Computed values

At the the study of a defect (r²SCAN+rVV10, against HSE06's band edges) level, an interstitial Cl atom in CdHg2Te2S (Cmc21, no. 36) shows an E_form (mid-gap Fermi level, growth conditions favoring the defect) of 1.06 eV and an interstitial E_f at EF = Eg/2 (elemental chemical potential) of -0.38 eV.

At the the study of a defect (r²SCAN, against HSE06's band edges) level, a Cr atom occupying a Hf lattice site in HfC2N4 (Pbcn, no. 60) shows an E_form (mid-gap Fermi level, growth conditions favoring the defect) of 1.37 eV.

At the the study of a defect (r²SCAN, against HSE06's band edges) level, an interstitial P atom in Sc2Se3 (Fddd, no. 70) shows an E_form (mid-gap Fermi level, growth conditions favoring the defect) of 2.62 eV and an interstitial E_f at EF = Eg/2 (elemental chemical potential) of 2.62 eV.

According to the study of a defect (r²SCAN+rVV10, against HSE06's band edges), an interstitial Al atom in CdMg2SeS2 (Cmc21, no. 36) has an E_form (mid-gap Fermi level, growth conditions favoring the defect) of 2.43 eV and an interstitial E_f at EF = Eg/2 (elemental chemical potential) of 2.00 eV.

At the the study of a defect (r²SCAN, against HSE06's band edges) level, a B atom occupying a Si lattice site in Ga2SiS (I-42d, no. 122) shows an E_form (mid-gap Fermi level, growth conditions favoring the defect) of 0.62 eV.

At the the study of a defect (r²SCAN+rVV10, against HSE06's band edges) level, interstitial Li in CdI2-type SiS2 (P-3m1) shows an E_form (mid-gap Fermi level, growth conditions favoring the defect) of -0.20 eV and an interstitial E_f at EF = Eg/2 (elemental chemical potential) of -2.34 eV.

At the the study of a defect (r²SCAN, against HSE06's band edges) level, an interstitial Ne atom in SnMg2GeN4 (Pmn21, no. 31) shows an E_form (mid-gap Fermi level, growth conditions favoring the defect) of 2.62 eV and an interstitial E_f at EF = Eg/2 (elemental chemical potential) of 2.62 eV.

According to the study of a defect (r²SCAN+rVV10, against HSE06's band edges), an interstitial Ni atom in B2C18O4F12 (P21/c, no. 14) has an E_form (mid-gap Fermi level, growth conditions favoring the defect) of 3.33 eV and an interstitial E_f at EF = Eg/2 (elemental chemical potential) of 1.56 eV.

At the the study of a defect (r²SCAN, against HSE06's band edges) level, Zr on As's site in MgAs2 (I4122) shows an E_form (mid-gap Fermi level, growth conditions favoring the defect) of 4.23 eV.

At the the study of a defect (r²SCAN, against HSE06's band edges) level, a Ni atom occupying a Cu lattice site in CuBiOS (P4/nmm, no. 129) shows an E_form (mid-gap Fermi level, growth conditions favoring the defect) of 0.36 eV.

At the the study of a defect (r²SCAN, against HSE06's band edges) level, a Ba atom occupying a La lattice site in BiLaO3 (R3c, no. 161) shows an E_form (mid-gap Fermi level, growth conditions favoring the defect) of -0.16 eV.

At the the study of a defect (r²SCAN+rVV10, against HSE06's band edges, with one trapped carrier's self-interaction removed) level, a Ca atom occupying an In lattice site in InCdPSe (R3m, no. 160) shows an E_form (mid-gap Fermi level, growth conditions favoring the defect) of 2.28 eV.

According to the study of a defect (r²SCAN+rVV10, against HSE06's band edges), Co on Al's site in Al2BiP (I-42d) has an E_form (mid-gap Fermi level, growth conditions favoring the defect) of 3.07 eV.

According to the study of a defect (r²SCAN, against HSE06's band edges), a Fe atom occupying a Ge lattice site in Sn3GeO5 (P21, no. 4) has an E_form (mid-gap Fermi level, growth conditions favoring the defect) of 0.09 eV.

At the the study of a defect (r²SCAN, against HSE06's band edges) level, an interstitial S atom in ZrBi2O5 (Pnma, no. 62) shows an E_form (mid-gap Fermi level, growth conditions favoring the defect) of 4.04 eV and an interstitial E_f at EF = Eg/2 (elemental chemical potential) of 3.10 eV.

At the the study of a defect (r²SCAN, against HSE06's band edges) level, a Ge atom occupying a S lattice site in ordered Cd0.5Zn0.5S (P-4m2, no. 115) shows an E_form (mid-gap Fermi level, growth conditions favoring the defect) of 2.43 eV.

At the the study of a defect (r²SCAN, against HSE06's band edges, with one trapped carrier's self-interaction removed) level, Si on P's site in Mg2PN3 (Cmc21) shows an E_form (mid-gap Fermi level, growth conditions favoring the defect) of -0.26 eV.

At the the study of a defect (r²SCAN, against HSE06's band edges) level, a Sb atom occupying a Si lattice site in BeMgSi2P4 (I-4, no. 82) shows an E_form (mid-gap Fermi level, growth conditions favoring the defect) of 0.92 eV and a mid-gap defect formation energy minimised over sites and allowed chemical potentials of 0.92 eV.

At the the study of a defect (r²SCAN+rVV10, against HSE06's band edges) level, a Co atom occupying an Al lattice site in AlMg2AgTe4 (I-42m, no. 121) shows an E_form (mid-gap Fermi level, growth conditions favoring the defect) of 0.65 eV.

At the the study of a defect (r²SCAN+rVV10, against HSE06's band edges) level, an interstitial H atom in ordered InSb0.25As0.75 (P-43m, no. 215) shows an E_form (mid-gap Fermi level, growth conditions favoring the defect) of 1.35 eV.

At the the study of a defect (r²SCAN, against HSE06's band edges) level, a Mg atom occupying a Tm lattice site in Tm2BaO4 (Cmcm, no. 63) shows an E_form (mid-gap Fermi level, growth conditions favoring the defect) of 0.40 eV and a mid-gap defect formation energy minimised over sites and allowed chemical potentials of 0.40 eV.

According to the study of a defect (r²SCAN, against HSE06's band edges), an interstitial Al atom in Sn2Ca6O (Fm-3m, no. 225) has an E_form (mid-gap Fermi level, growth conditions favoring the defect) of 3.34 eV and an interstitial E_f at EF = Eg/2 (elemental chemical potential) of 2.66 eV.

According to the study of a defect (r²SCAN, against HSE06's band edges, with one trapped carrier's self-interaction removed), a Zn atom occupying an In lattice site in AlIn2N3 (Cmc21, no. 36) has an E_form (mid-gap Fermi level, growth conditions favoring the defect) of 1.52 eV.

According to the study of a defect (r²SCAN, against HSE06's band edges), an interstitial Zn atom in clinoenstatite (MgSiO3) has an E_form (mid-gap Fermi level, growth conditions favoring the defect) of 2.42 eV and an interstitial E_f at EF = Eg/2 (elemental chemical potential) of 2.42 eV.

At the the study of a defect (r²SCAN, against HSE06's band edges, with one trapped carrier's self-interaction removed) level, an interstitial P atom in 10H-SiC (P3m1, no. 156) shows an E_form (mid-gap Fermi level, growth conditions favoring the defect) of 8.42 eV and an interstitial E_f at EF = Eg/2 (elemental chemical potential) of 8.42 eV.

At the the study of a defect (r²SCAN, against HSE06's band edges, with one trapped carrier's self-interaction removed) level, interstitial Na in Ti3W2O12 (Pbcn) shows an E_form (mid-gap Fermi level, growth conditions favoring the defect) of -0.95 eV and an interstitial E_f at EF = Eg/2 (elemental chemical potential) of -3.64 eV.

According to the study of a defect (r²SCAN, against HSE06's band edges), Bi on S's site in CaZnOS (P63mc) has an E_form (mid-gap Fermi level, growth conditions favoring the defect) of 2.53 eV.

At the the study of a defect (r²SCAN, against HSE06's band edges) level, an interstitial Br atom in ZrMgO3 (R3c, no. 161) shows an E_form (mid-gap Fermi level, growth conditions favoring the defect) of 6.82 eV and an interstitial E_f at EF = Eg/2 (elemental chemical potential) of 5.74 eV.

At the the study of a defect (r²SCAN, against HSE06's band edges, with one trapped carrier's self-interaction removed) level, Sb on Sn's site in SnS2 (Fd-3m) shows an E_form (mid-gap Fermi level, growth conditions favoring the defect) of 0.04 eV.

At the the study of a defect (r²SCAN, against HSE06's band edges) level, interstitial Br in Ga2SnO4 (Ama2) shows an E_form (mid-gap Fermi level, growth conditions favoring the defect) of 1.83 eV and an interstitial E_f at EF = Eg/2 (elemental chemical potential) of 0.59 eV.

At the the study of a defect (r²SCAN, against HSE06's band edges) level, a Co atom occupying a Ga lattice site in Ti2Ga2O7 (P21/c, no. 14) shows an E_form (mid-gap Fermi level, growth conditions favoring the defect) of 0.56 eV.

According to the study of a defect (r²SCAN, against HSE06's band edges), a Si atom occupying a N lattice site in wurtzite GaN (P63mc, no. 186) has an E_form (mid-gap Fermi level, growth conditions favoring the defect) of 6.15 eV.